orthorhombic Cs$_{4}$Ag$_{2}$TaNbSe$_{8}$ [F222, orthorhombic] was studied in DFT-PBEsol, where its average distance from Ta to its 4 nearest neighbors equals 2.413 angstrom. Within DFT-r2SCAN, monoclinic BiTaO$_{4}$ [C2/c, monoclinic] is found to have an average distance from Ta to its 4 nearest neighbors of 1.931 angstrom. Within DFT-r2SCAN, Ti2TaV3C4 [C2] is found to have an average distance from Ta to its 4 nearest neighbors of 2.123 angstrom and an average distance from V to its 4 nearest neighbors of 2.032 angstrom. orthorhombic ordered Ta$_{0.5}$Nb$_{0.5}$N [Fmmm, orthorhombic] was studied in DFT-r2SCAN, where its average distance from Ta to its 4 nearest neighbors equals 2.103 angstrom.